{"formula": "TaN", "sg": "No. 187", "xc": "RPBE on rescaled r2SCAN geometries", "remark": "not checked against measurements", "bulk ballistic conductance per unit area along [1-100] at 300 K [×10¹⁵ S/m²]": 0.0413}
{"formula": "Co", "sg": "No. 194", "xc": "PBEsol", "remark": "not checked against measurements", "bulk ballistic conductance per unit area along [2-1-10] at 300 K [×10¹⁵ S/m²]": 1.12}